Computed values

KSrCoCl5 [C2/c] was studied in HSE, where its theoretical minimum direct band gap equals 4.76 eV. Within HSE, Y2TiMoO8 [I-4] is found to have a theoretical minimum direct band gap of 3.89 eV and a theoretical E_g (with SOC) of 3.82 eV. AgPdO(PO4) [P-1] was studied in HSE, where its theoretical minimum direct band gap equals 0.68 eV. CaBi2O3(TeO3) [R3] was studied in r²SCAN, where its theoretical minimum direct band gap equals 3.26 eV and its theoretical E_g (with SOC) equals 2.07 eV. Within HSE, Fe2PaTiO6 [P1] is found to have a theoretical minimum direct band gap of 2.17 eV and a theoretical E_g (with SOC) of 2.08 eV. CaAl2As2O7 [R32] was studied in HSE, where its theoretical minimum direct band gap equals 5.66 eV and its theoretical E_g (with SOC) equals 5.54 eV. Within HSE, AcAlTeO6 [P-31c] is found to have a theoretical minimum direct band gap of 5.53 eV, a theoretical E_g (with SOC) of 5.27 eV and a theoretical lowest direct bandgap including spin-orbit interaction of 5.42 eV. Within HSE, K2AlH4F [P4/mmm] is found to have a theoretical minimum direct band gap of 3.72 eV and a theoretical E_g (with SOC) of 3.09 eV. Within r²SCAN+rVV10, C24H22ClNO3 [P1] is found to have a theoretical minimum direct band gap of 2.69 eV. Tl3Pu2HfSe6 [C2/m] was studied in HSE, where its theoretical minimum direct band gap equals 0.46 eV. NaLi2CuH4 [I-42m] was studied in r²SCAN, where its theoretical minimum direct band gap equals 3.56 eV. K2Re3Se6 [C2/c] was studied in r²SCAN, where its theoretical minimum direct band gap equals 1.41 eV and its theoretical E_g (with SOC) equals 1.37 eV. Ca2GaIrO6 [P21/c] was studied in HSE, where its theoretical minimum direct band gap equals 1.48 eV. P2Se3 [P21/c] was studied in HSE, where its theoretical minimum direct band gap equals 2.64 eV and its theoretical E_g (with SOC) equals 2.47 eV. Rb2Sr2NpO6 [C2/m] was studied in HSE, where its theoretical minimum direct band gap equals 4.34 eV. K2Sr2PuO6 [C2/m] was studied in r²SCAN+U, where its theoretical minimum direct band gap equals 1.41 eV and its theoretical E_g (with SOC) equals 1.31 eV.